silicon substituted on a Ti site at the CSL interface between C54-type TiSi2(001) and N-terminated wurtzite AlN(000-1), one antisite atom per 0.79 nm², matched at 4:9 surface cells, rotated by 0.1°, AlN strained by 2.5% and 1.9%, with a the shortest axis and c the longest / RPBE (remark: the same calculation in r2SCAN missed its lab check; an idealized interface, with no sites tried inside the AlN; the fracture surfaces are metastable; may depend strongly on the coverage; the conductor would break within itself first; includes a transfer of charge that parted faces wouldn't have) / change in work of separation per antisite atom from the Rice–Wang model, antisite on the AlN fracture surface, negative for embrittlement -3.83 eV
SiH2I2 adsorbed on Si-terminated PtSi(011) (axes b < a < c) precovered with 3.8 CH3 per nm², 1.58 nm² cell / RPBE//rev-vdW-DF2 (remark: the same calculation in rev-vdW-DF2 missed its lab check on clean surfaces) / adsorption energy E_ads (negative = bound) 0.35 eV
orthorhombic Si2 Ti1 (Cmcm), defect pair of the Ti vacancy and a N interstitial / r2SCAN (remark: not checked against measurements) / defect formation energy relative to the lowest-energy N site at the Ti-rich limit where a native defect becomes spontaneous 2.12 eV / defect formation energy relative to the lowest-energy N site at the Si-rich limit where a native defect becomes spontaneous 0.00 eV / formation energy above that of the most favorable N site, for chemical potentials at the middle of their allowed range 0.30 eV
monoclinic ZrO2 (P21/c), Ge on Zr's site next to interstitial F, charge 0, spin 1/2, about C1 symmetry, nucleus: O with 3 Zr at 2.04 to 2.11 Å, 4.58 Å from the atom with the most spin / HSE06 (remark: a lower, rearranged state exists) / oxygen-17 hyperfine interaction tensor eigenvalue closest to zero -1.37 MHz / ¹⁷O HFC principal value A_ii (second largest in magnitude) -1.56 MHz / largest-magnitude principal value of the ¹⁷O hyperfine tensor -10.7 MHz / core contribution to the ¹⁷O Fermi contact term 2.47 MHz
Hf0.5Zr0.5O2 (polar orthorhombic Pca2₁) doped with Ba on 3.12% of the cation sublattice and charge-balanced by vacancies on 1.56% of O sites, (001) film at +1% biaxial strain, one quasi-random Zr16Hf15BaO63 cell, lowest unconstrained path found for polarization reversal in 32 formula units / r2SCAN+rVV10 (remark: not checked against measurements; the path passes a structure below both polar states) / energy barrier to polarisation reversal, ΔE_b 29.8 meV per formula unit
amorphous In-Ga oxide (In:Ga = 3:1), O atom (neighbours Ga at 1.95 Å (which has 6 O), In at 2.00 Å (4 O), In at 2.08 Å (5 O)), defect-free, quenched sample 5, 1 eV broadening, energy scale calibrated to ZnO's measured peak / r2SCAN with half a core hole (remark: such values missed their lab check; a learned potential made the glass) / E_peak (O K-edge XAS, peak 5 of 5) 544.2 eV
zircon (ZrSiO4), La incorporated on the Zr sublattice, charge 0, spin 1/2, about C1 symmetry, nucleus: O with 1 Si at 1.64 Å and 2 Zr at 2.14 to 2.28 Å, 2.72 Å from the atom with the most spin / HSE06 (remark: the defect's images may have set the spin's place) / l = 1 component of the spin population in the atom's PAW sphere 0.010 electrons
a-InGaZnO4 (cooling rate 270 K/ps), In atom (neighbours O at 2.07, 2.16, 2.18, 2.33 and 2.34 Å; H at 1.88 Å; nearest metal Ga at 2.96 Å; 1.88 Å from the defect) at an O vacancy holding one H (charge 0; as H on metal; the missing O was bonded to 2 In and 1 Ga; nearest metals In at 2.0 Å, In at 2.1 Å, Ga at 2.2 Å, Ga at 3.4 Å and In at 3.5 Å) / LAK on r2SCAN geometries (remark: not checked against measurements; a learned potential made the glass; the structure isn't a minimum in HSE06; the isotropic part lacks core polarization; this form is never the stable one in HSE06) / Fermi contact term for ¹¹⁵In 754 MHz / ¹¹⁵In hyperfine coupling tensor principal component (smallest in magnitude) 713 MHz / intermediate-magnitude principal value of the ¹¹⁵In hyperfine tensor 714 MHz / A_max(¹¹⁵In) (hyperfine principal value of largest magnitude) 835 MHz
LaF3(0001), ligand transfer F* + SiCl3(CH3) → Cl* + SiFCl2(CH3), which hands Cl to a top La atom (originally bonded to 9 F), 1.33 nm² cell / transition-state theory on ωB97M-V//r2SCAN+rVV10 (remark: r2SCAN+rVV10 missed its lab check on barriers; other bonds change too) / log10 of the rate in s⁻¹ at which a free site reacts over the barrier with the gas at 1 Torr, 250 °C 4.1 / log10 of the rate in s⁻¹ at which a free site reacts over the barrier with the gas at 1 Torr, 350 °C 3.6 / log10 of the rate constant (s⁻¹) from the adsorbed state at 150 °C 10.0 / log10 of the rate constant (s⁻¹) from the adsorbed state at 250 °C 10.6 / log10 of the rate constant (s⁻¹) from the adsorbed state at 350 °C 11.0
GeO2 (amorphous), reaction Ge-O + HCl → Ge-Cl + H-O of one molecule with one Ge-O bond, at one 1.75 Å bond picked as typical, with the attacked Ge bonded to 4 O, and the leaving O to 2 Ge at an angle of 126° to the bond / PBE0-D3(BJ) on r2SCAN+rVV10 geometries (remark: a learned potential made the glass) / calculated supercell bandgap at the Γ point prior to insertion of the molecule 5.89 eV / calculated E_g(Γ) of the cell in the reactant complex 5.13 eV / calculated Γ-point band gap of the product supercell 5.55 eV
W(110) clean surface, reaction Ni(CO)4 → Ni(CO)3* + CO* (dissociative adsorption), 1.13 nm² cell / transition-state theory on r2SCAN+rVV10 (remark: this method missed its lab check on barriers; a lower path may exist) / log10 of the rate constant in s⁻¹ from the adsorbed state at 100 °C 10.2 / log10 of the rate constant in s⁻¹ from the adsorbed state at 200 °C 10.7 / log10 of the rate constant in s⁻¹ from the adsorbed state at 300 °C 11.1 / log10 of the rate constant in s⁻¹ from the adsorbed state at 400 °C 11.4
cubic C1 Hf1 (Fm-3m), Co incorporated on the C sublattice / r2SCAN / Bader charge on Co -0.97 e / Co site moment, m(Co) 1.53 Bohr magnetons / defect relaxation volume 10.6 Å³ / nearest Co–Hf separation 2.50 Å
tetragonal BaTiO3 (P4mm), In incorporated on the Ti sublattice / DD-RSH-CAM (remark: the perfect host is probably unstable at 0 K; this charge state isn't settled) / r_min(In–O), charge state q = +1 2.09 Å / magnitude of the In displacement from its lattice site for defect charge +1 0.08 Å
stibnite Sb2S3 (Pnma), Se incorporated on the S sublattice, on the 4c site with 3 Sb neighbours at a mean 2.75 Å / DD-RSH-CAM (remark: this charge state isn't settled) / r_min(Se–S), charge state q = +2 2.24 Å / magnitude of the Se displacement from its lattice site for defect charge +2 0.51 Å / r_min(Se–Sb), charge state q = -2 2.67 Å / magnitude of the Se displacement from its lattice site for defect charge -2 0.08 Å / r_min(Se–Sb), charge state q = -3 2.62 Å / magnitude of the Se displacement from its lattice site for defect charge -3 0.13 Å
cubic As1 B1 (F-43m), in compression along [111], other stresses relaxed / r2SCAN / transverse strain ε_[1-10] under an applied compressive strain of 23.1% 5.7 % / transverse strain ε_[1-10] under an applied compressive strain of 23.6% 6.1 % / transverse strain ε_[1-10] under an applied compressive strain of 24% 6.5 % / transverse strain ε_[1-10] under an applied compressive strain of 24.5% 6.9 % / transverse strain ε_[1-10] under an applied compressive strain of 25% 7.4 % / transverse strain ε_[1-10] under an applied compressive strain of 26% 9.0 %
reaction Mo(C6H6)2* → Mo(cyclo[CCHCHCHCHCH])(C6H6)* + H* on Mo(321) precovered with 6.6 CO per nm², 1.67 nm² cell / RPBE//rev-vdW-DF2 / transition-state energy relative to the gas-phase reactant 0.96 eV
amorphous indium gallium zinc oxide with an atomic ratio of In:Ga:Zn = 1:1:2, O atom (bonded to 1 In and 3 Zn; 3.12 Å from the defect) at an O vacancy holding two H (charge +2; as one H on metal and a hydroxyl; the missing O was bonded to 2 In and 2 Zn; nearest metals Zn at 1.9 Å, In at 2.2 Å, In at 2.5 Å, Zn at 2.6 Å and Ga at 3.3 Å) / r2SCAN (remark: such values missed their lab check; a learned potential made the glass) / ¹⁷O NMR quadrupolar coupling parameter C_Q -1.15 MHz / EFG asymmetry parameter η 0.35
monoclinic HfO2 (P21/c), Ba on Hf's site next to F on O's site, on the O site with 3 Hf neighbours at a mean 2.08 Å, net spin 1 μB at charge -2 and 0 μB at charge -3 / HISS (remark: it has rearranged away from the named sites; one charge is never the lowest (negative U); such values missed their lab check) / E_abs for electron photoemission to the conduction band from q = -3 (vertical) 1.21 eV
amorphous Ta2O5 layer between (001)-oriented TiN electrodes with an additional 5.2 oxygen atoms per square nanometre, N on O's site (2.0 Å into the amorphous Ta2O5 from the electrode's outer plane; nearest its centre are N at 0.0 Å, Ti at 1.8 Å and Ta at 1.9 Å) in a stack / PBEsol on r2SCAN geometries (remark: atoms' shifts narrowly missed their lab check; one small model of the interface) / Ti 2p ΔBE due to the defect (initial state, single atom, r = 3.3 Å from the defect centre) -0.02 eV / O 1s ΔBE due to the defect (initial state, single atom, r = 3.4 Å from the defect centre) -0.18 eV / O 1s ΔBE due to the defect (initial state, single atom, r = 3.5 Å from the defect centre) -0.03 eV / Ti 2p ΔBE due to the defect (initial state, single atom, r = 3.7 Å from the defect centre) -0.03 eV
the reaction H2* → 2 H* on Rh(211) precovered with 2.2 (Cp) per nm², 1.78 nm² cell / rev-vdW-DF2 (remark: the layer rearranges into a higher form than its reference, and a lower one may exist) / H–H separation in the transition state of the bond undergoing scission 1.20 Å / magnitude of the imaginary vibrational wavenumber at the saddle point, slab kept rigid 672 1/cm / Bader charge on the adsorbate in the transition state (net) -0.09 e / ZPE difference between transition state and initial state -0.08 eV
HfO2 (monoclinic, (001) orientation) on SiO2 (amorphous), Si atom (bonded to 3 O at 1.63 to 1.66 Å and 1 Si at 2.47 Å; 1.4 Å from the defect's centre; 5.7 Å into the amorphous SiO2 from the interface) at an O vacancy (charge 0; 4.9 Å into the amorphous SiO2 from the interface) in a stack / r2SCAN ΔSCF on HSE06 geometries (remark: atoms' shifts narrowly missed their lab check; one small model of the interface; the frozen core made Si's shifts 12% too large in test molecules) / E_B(Si 2p, with defect) − E_B(Si 2p, same atom without defect) -0.68 eV
α-Al2O3 (R-3c), Ge on Al's site next to Zr on Al's site, in its lowest form at each charge / HSE06 (remark: not checked against measurements) / (−1/−2) level relative to the valence band maximum 6.89 eV / pressure derivative of the (-1/-2) level position above the valence-band maximum 31 meV/GPa / d(E_C − E_T)/dp, -1/-2 level 20 meV/GPa
I adatom on Si-terminated tetragonal WSi2(112) at an initial F coverage of 14.5 nm⁻², 1.24 nm² cell / rev-vdW-DF2 (remark: this method missed its lab check on clean surfaces; the surface itself rearranges; the layer rearranges into a higher form than its reference, and a lower one may exist; an adsorbed state may be short-lived; the layer has a lower arrangement that the search missed; may include a further rebuilding of the surface) / adsorption energy E_ads (negative = bound) -1.86 eV / change in adsorption energy relative to the clean surface (positive = weaker binding) 0.89 eV
the intermediate in the aqueous cleavage of the Si-O bond of Si(OSiH3)(OH)2-OSiH3 (a cluster model of SiO2) by OH⁻, no further explicit waters, etchant at 1 mol/L, associative path; at this point: adduct / B3LYP-D4/C-PCM / silicon–oxygen separation along the bond to the leaving group 1.784 Å
one adsorbed molybdenum atom at a step with a triangular microfacet (B type) on the (0001) surface of osmium / RPBE / step-foot site energy referenced to the terrace -0.549 eV
one Au adatom on strained Cu(100) (ε_xx = ε_yy = +1.5%) / transition-state theory on r2SCAN+rVV10 (remark: not checked against measurements; the prefactor is assumed, and may be tenfold off) / surface exchange rate per path for the adatom at 25 °C 0.083 s⁻¹ / surface exchange rate per path for the adatom at 100 °C 41 s⁻¹ / surface exchange rate per path for the adatom at 250 °C 48000 s⁻¹ / surface exchange rate per path for the adatom at 400 °C 2.4e+06 s⁻¹
monoclinic Ga2O3, defect pair of Sn incorporated on the Ga sublattice and Mg incorporated on the Ga sublattice, charge +1, spin 1/2, on the Ga site with 6 O at a mean 2.00 Å and the Ga site with 6 O at a mean 2.00 Å, about C1 symmetry, nucleus: Ga with 4 O at 1.81 to 1.92 Å, 1.92 Å from the atom with the most spin / HSE06 (remark: the isotropic part lacks core polarization) / ⁶⁹Ga A-tensor eigenvalue of least magnitude -71.0 MHz / ⁶⁹Ga principal hyperfine coupling constant (second largest in magnitude) -75.7 MHz / ⁶⁹Ga principal hyperfine coupling constant (largest in magnitude) -78.7 MHz
polar orthorhombic (Pca21) ZrO2 with Sc on 12.5% of the cation sites and compensating vacancies on 3.12% of the O sites, (001) film at +2% biaxial strain, one quasi-random Zr28Sc4O62 cell, uniform polarization reversal with oxygen crossing the cation planes, through Pbcm / HSE06 on r2SCAN+rVV10 geometries (remark: the polar phase is strongly distorted) / calculated bandgap (at the transition state) 4.6 eV
anatase (TiO2), defect pair of N incorporated on the O sublattice and N incorporated on the O sublattice, charge +1, spin 1/2, about Cs symmetry, nucleus: Ti with 4 O at 1.88 to 1.93 Å and 2 N at 1.93 to 2.09 Å, 2.09 Å from the atom with the most spin / DD-PBE0 on HSE06 geometries (remark: not checked against measurements; this charge is never the stable one) / ⁴⁷Ti quadrupolar coupling constant 37.6 MHz
hydrogen-covered germanium (001) 2×1 surface, reaction GaCl3(g) + H* → GaCl2* + HCl(g) (exchange with a surface group; the two bonds swap partners) at a surface Sn atom next to Ge, 2.56 nm² cell / r2SCAN+rVV10 (remark: not checked against measurements) / E_ads before reaction (negative = bound) -0.93 eV / E_rxn (separated products vs. separated reactants) -0.07 eV / pre-desorption reaction energy, from separated reactants to adsorbed products -0.41 eV / desorption energy of the gas-phase product 0.34 eV
a Si dangling bond (backed by three Si) with added H near the interface of HfO2/SiO2 on Si(001), 0.6 Å into the Si from interface 1, the upper (001) face of Si against SiO2 / r2SCAN (remark: one site in one model; a lower structure may be missing; the same calculation in HSE06 missed its lab check) / binding energy E_b (> 0 if bound) with respect to the H interstitial 6.5 Å deep in Si, for E_F at the Si VBM 2.14 eV / binding energy relative to interstitial H at a depth of 6.5 Å in the Si (positive if bound) with the Fermi level at Si midgap 2.52 eV / binding energy relative to interstitial H at a depth of 6.5 Å in the Si (positive if bound) with the Fermi level at the Si conduction band minimum 2.32 eV
H loss from SiH2N(C(CH3)(NCH3))(CH3)* to give SiHN(C(CH3)(NCH3))(CH3)* + H* on the Co/Si-terminated (110) facet of CoSi2 / rev-vdW-DF2 / TS Si···H distance (bond cleavage) 2.25 Å / magnitude of the imaginary vibrational wavenumber at the saddle point, slab kept rigid 411 1/cm / Bader charge on the adsorbate in the transition state (net) -1.08 e / ZPE difference between transition state and initial state -0.06 eV